When a 4-layer stack of GaSe in AbbA CaaC AccA CbbC stacking (sites lettered from the bottom, anions in capitals) is calculated with rev-vdW-DF2 with spin-orbit coupling (remark: not checked against measurements), the VBM relative to the vacuum level above (at 0.11 of the way from Γ to K) is -5.426 eV, the share of the VBM partial charge density in layer 1 from the bottom is 16 %, the share of the VBM partial charge density in layer 2 from the bottom is 34 %, the share of the VBM partial charge density in layer 3 from the bottom is 34 %, the share of the VBM partial charge density in layer 4 from the bottom is 16 % and the energy of the conduction band bottom at the zone centre with the top-side vacuum level set to zero is -4.409 eV.